crystal & space group & system & theory & remark & result \\
\hline
initially unpassivated ruthenium (10$\bar{1}$0) surface with chlorine adsorbed to an areal density of 13.1 atoms/nm² & - & reaction HCl(g) → Cl(surface) + 1/2 H2(g), surface area of 0.92 nm² per cell & rev-vdW-DF2//r2SCAN+rVV10 & r2SCAN+rVV10 missed its lab check; a rebuilt layer, which a real surface needn't reach; r2SCAN+rVV10's magnetism here may be an artefact & mean reaction energy between zero coverage and this coverage -0.84 eV \\
zinc-blende SiGe & F-43m & Zn on Si's site, an ordered alloy, charge 0, spin 1, about C3v symmetry, nucleus: Si with 4 Ge at 2.40 to 2.41 Å, 2.4 Å from the atom with the most spin, mean of 6 alike & PBEsol on HSE06 geometries & probably depends on the cell's size & site spin magnetisation (Voronoi-cell integration) 0.030 electrons \\
ordered Ga$_{0.125}$Al$_{0.875}$N & Cm, no. 8 & substitutional Li on the Ga site, atomically ordered alloy & HSE06 & - & r$_{min}$(Li–N), charge state q = +3 1.82 Å; Li off-site displacement, q = +3 0.52 Å; r$_{min}$(Li–N), charge state q = +1 1.88 Å; Li off-site displacement, q = +1 0.12 Å; r$_{min}$(Li–N), charge state q = 0 1.88 Å; Li off-site displacement, q = 0 0.21 Å \\
TiAlN$_{2}$ & I4$_{1}$/amd, no. 141 & Ir interstitial migration, atomically ordered alloy & RPBE on r2SCAN geometries & not checked against measurements & diffusion barrier along [100] 1.98 eV; barrier to long-range 3D migration 2.15 eV; dissolution energy of Ir at the rate-limiting saddle point (reference: bulk iridium) 10.57 eV \\
2-atom Fe nanocluster on ML h-BN & - & most stable cluster geometry obtained, surface reaction not included & r2SCAN+rVV10 & this method missed its lab check & island binding energy per atom with respect to well-separated adatoms (> 0 if bound) 0.82 eV; reaction energy for cluster(N) → cluster(N−1) + isolated adatom, all adsorbed 1.64 eV; energy per atom relative to the bulk metal 3.68 eV; per-atom atomization energy of the supported cluster, to free atoms and the bare surface 1.20 eV \\
2H-AlN & - & substitutional Hf on the Al site, charge -1, spin 1, about Cs symmetry, nucleus: Al with 4 N at 1.84 to 1.91 Å, 5.25 Å from the atom with the most spin & PBEsol on HSE06 geometries & the ground state is unsure; the isotropic part lacks core polarization & isotropic component of the aluminum-27 hyperfine interaction 36.7 MHz; ²⁷Al dipolar hyperfine coupling b (A$_{∥}$ = a$_{iso}$ + 2b) 1.15 MHz \\
gaseous WH2 & - & name: tungsten dihydride & G0W0@ωB97X-D3(BJ)//ωB97X-D3(BJ) & not checked against measurements & BE of occupied level 7 (levels counted from the highest, degeneracies grouped) 12.1 eV \\
α-quartz SiO$_{2}$ & P3$_{2}$21, no. 154 & complex of substitutional Ga on the Si site and substitutional Ge on the Si site, charge +1, spin 1, about C1 symmetry, nucleus: O with 1 Si at 1.61 Å and 1 Ga at 1.74 Å, 2.82 Å from the atom with the most spin & PBEsol on HSE06 geometries & not a gapped ground state in this method & isotropic hyperfine interaction with the oxygen-17 nucleus -2.79 MHz; axial component of the ¹⁷O hyperfine tensor, (A∥ − A$_{iso}$)/2 6.52 MHz; C$_{Q}$(¹⁷O) -4.43 MHz; site spin magnetisation (Voronoi-cell integration) 0.163 electrons \\
Al segregated to the coincidence interface between Rh(111) and N-terminated wurtzite AlN(000$\bar{1}$) & - & substitutional at the most loosely packed Rh site, 0.75 nm² per solute, 4:3 supercell matching, rotation 30°, in-plane strain in AlN of -0.1% and -0.1% & r2SCAN & not checked against measurements; an idealized interface, with no sites tried inside the AlN & E$_{seg}$ relative to a substitutional site in bulk Rh (negative if bound) -0.25 eV \\
wurtzite ZnO & P63mc & interstitial C, charge +1, 1 unpaired electron, no free-carrier scattering, 1e20 defects/cm³, averaged over directions & PBEsol (partly with r2SCAN force constants) + T-matrix and Boltzmann transport & the same calculation in r2SCAN missed its lab check on dopants that give free carriers; the defect's scattering is probably a little low; leaves out scattering by the defect's spin or reorientation; from a small supercell, whose images affect the defect strongly; rough, as an atom is too loosely held to be harmonic & LTC at 300 K with the defect modelled as massless and altering only the interatomic force constants 29.9 W/m·K \\
initially unpassivated silver (100) surface with fluorine adsorbed to an areal density of 12.0 atoms/nm² & - & reaction F(g) → F(surface), surface area of 1.33 nm² per cell & rev-vdW-DF2//r2SCAN+rVV10 & r2SCAN+rVV10 missed its lab check; a rebuilt layer, which a real surface needn't reach & mean reaction energy between zero coverage and this coverage -3.52 eV \\
Si$_{2}$CN$_{4}$ & Aea2, no. 41 & substitutional Pd on the Si site & HSE06 & less sure for a partly filled d or f shell; the host's gap may be too narrow & (0/+) thermodynamic transition level above the valence band edge 0.36 eV; donor ionization energy (0/+) 5.42 eV; acceptor ionization energy (−/0) 1.54 eV; (−/0) thermodynamic transition level below the conduction band edge 4.24 eV; (2−/−) thermodynamic transition level above the valence band edge 3.02 eV; (2−/−) thermodynamic transition level below the conduction band edge 2.76 eV \\